DFT results

When the etch step (*Ge)(*GeH)2GeH + NF2(g) → (*Ge)(*GeH)2Ge• + NHF2(g) (NF2• taking H) on Ge(110):H (1 H per top Ge) (computational cell spanning 1.36 nm² in the surface plane) is calculated with HSE06-D3(BJ)//r2SCAN+rVV10 (remark: not checked against measurements), the adsorption energy before reaction (negative if bound) is -0.09 eV, the reaction energy (from the separated reactants to the separated products) is -0.16 eV, the reaction energy (from the separated reactants to the adsorbed products, before desorption) is -0.38 eV and the desorption energy of the gaseous product is 0.22 eV.

When the reaction O-AlEt2* + N2H4 → O-AlEt(NHNH2)* + C2H6 (co-reactant's ligand exchange; following O-H* + AlEt3 → O-AlEt2* + C2H6; the grafted Al is bonded to one O and one OH of the surface) on (101)-oriented alpha-cristobalite SiO₂ with a silanol number of 4.9 OH/nm2 (all single silanols) (calculated in a cell of 1.63 square nanometers) is calculated with rev-vdW-DF2//r2SCAN+rVV10 (remark: not checked against measurements; includes a rearrangement of the surface), the adsorption energy before reaction (negative if bound) is -1.12 eV.

When the reaction N-H* + SnMe4 → N-SnMe3* + CH4 (first ligand exchange) on β-Si₃N₄(0001) terminated with 6.0 NH₂ and 6.0 NH groups per nm² (calculated in a cell of 1.50 square nanometers) is calculated with RPBE//r2SCAN+rVV10 (remark: not checked against measurements), the adsorption energy before reaction (negative if bound) is 0.30 eV, the reaction energy (from the separated reactants to the separated products) is 0.01 eV, the reaction energy (from the separated reactants to the adsorbed products, before desorption) is 0.15 eV and the desorption energy of the gaseous product is -0.15 eV.

When the etch step (*Si)2(*SiBr)SiBr + NH3(g) → (*Si)2(*SiBr)Si(NH2) + HBr(g) (NH3 replacing Br) on Br/Si(100)-(2×1) with Br-Si-Si-Br dimers (computational cell spanning 1.18 nm² in the surface plane) is calculated with r2SCAN+rVV10 (remark: not checked against measurements), the adsorption energy before reaction (negative if bound) is -0.20 eV, the reaction energy (from the separated reactants to the separated products) is 0.40 eV, the reaction energy (from the separated reactants to the adsorbed products, before desorption) is 0.18 eV and the desorption energy of the gaseous product is 0.22 eV.